Zn2SnGeP4 in P1; DFT-HSE06; energy relative to the I-4 ordering: 1.688 meV per atom
C2GaHgMn4 in P-6m2, AFM, alternating (11-20) planes; AM05 (remark: doubtful: it includes the strain energy of another functional's geometry); total energy relative to the ferromagnetically initialized calculation: 97.84 meV per Mn atom
O4PSc in Cmcm; DFT-PBEsol; GH: 61.24 GPa; aggregate Young's modulus Y (VRH): 151.9 GPa; ν (Hill average): 0.240; vL (polycrystal): 7.378 km s⁻¹; transverse sound velocity vt of the polycrystalline aggregate: 4.315 km s⁻¹
Pt7Ta in I4/mmm; PET-OMat-S (machine-learned potential); GH: 74.05 GPa; aggregate Young's modulus Y (VRH): 201.7 GPa; second-order elastic constant C11: 307.2 GPa; second-order elastic constant C12: 213.5 GPa; second-order elastic constant C13: 208.0 GPa; second-order elastic constant C33: 311.1 GPa
Au4Cu5Ta in C2/m; DFT-PBEsol; DOS within ~0.2 eV of EF: 0.313 states/eV per atom
AuNi4Ti in F-43m; WC; DOS within ~0.2 eV of EF: 0.661 states/eV per atom
Li3AsO4 in P-43n, +3% biaxial strain in the (001) plane; LAK; photon energy at which the absorption coefficient reaches 10 μm⁻¹: 5.839 eV; reflectivity at 589 nm: 6.615 %; n at 589 nm: 1.692; extinction coefficient at 589 nm: 0.000; n at 193 nm: 2.033; extinction coefficient at 193 nm: 0.267
GeSc2Te4 in R3m; r²SCAN+rVV10; lattice parameter a: 4.089 angstrom; cell length c: 42.66 angstrom; ρ: 5.428 g/cc; nearest-neighbor distance averaged over all atoms: 2.847 angstrom; minimum Sc–neighbor distance d_min: 2.830 angstrom
Mo9Ta2Ti in Immm; TM; calculated electronic band gap: 0.00 eV
BiCu6Sn in P-6m2; DFT-HSE06; bulk modulus: 94 GPa
C4H10Br2AuN10 in P-1; HSE06+D3(BJ); atomic volume: 11.6 A^3/atom
PdTl6 in P4/mmm; DFT-HSE06; lowest q = 0 optical phonon frequency ν_opt (minus sign if imaginary): 25.37 cm-1
Mo2As3 in C2/m; DFT-HSE06; calculated electronic band gap: 0.00 eV
AlGeO6Ta in P42nm; AM05; calculated direct band gap: 1.866 eV
AsSe2 in C2/m, 2 GPa; HSE06+D3(BJ); calculated electronic band gap: 1.02 eV
F3Pu in P63/mmc, +2.4% axial strain in the [11-20] direction; DFT-PBEsol; lattice parameter a: 4.058 angstrom; cell length c: 7.097 angstrom; ρ: 9.709 g/cc; nearest-neighbor distance averaged over all atoms: 2.335 angstrom; shortest F–neighbor distance in the first coordination shell: 2.333 angstrom; distance from F to its farthest first-shell neighbor: 2.695 angstrom; vs expt.: unstrained F3Pu (P63/mmc): a = 4.095, c = 7.255 Å, density 9.488 g/cm³
Al2CoFe5 in Pbam; DFT-r2SCAN; DOS within ~0.4 eV of EF: 0.520 states/eV per atom; degree of spin polarisation around EF: -35.71 %; largest on-site spin moment: 2.812 μB
MgSSc3 in Cmmm; MACE-MPA-0 (machine-learned potential); bulk modulus: 65 GPa
ordered NbReS0.5Te3.5 in P3m1; DFT-r2SCAN (remark: doubtful: it includes the strain energy of another functional's geometry); formation energy per atom: -0.27 eV atom⁻¹
Au7Mn2 in P-31m; DFT-PBEsol (remark: not the ground state); formation energy per atom: 0.06 eV atom⁻¹
ordered Ca2PBr0.5I0.5 in R-3m; DFT-PBEsol; me*: 0.44 mₑ
ordered In0.25Al0.625Ga0.125Te0.5S0.5 in Cm, biaxially strained by +3.6% in the (100) plane, cell otherwise fixed; PET-OMAD-S+D3(BJ) (machine-learned potential); E_strained − E_unstrained: 17.43 meV per atom; average in-plane stress (tensile positive): 2.903 GPa
MgIrLi2 in F-43m; mBEEF; DOS within ~0.2 eV of EF: 0.315 states/eV per atom; relative energy E_rel (reference: I4/mmm structure): -34.35 meV per atom
AgCr6Se8 in R-3, same cell size and shape as Mo6AgSe8; OFR2; DOS within ~0.4 eV of EF: 0.532 states/eV per atom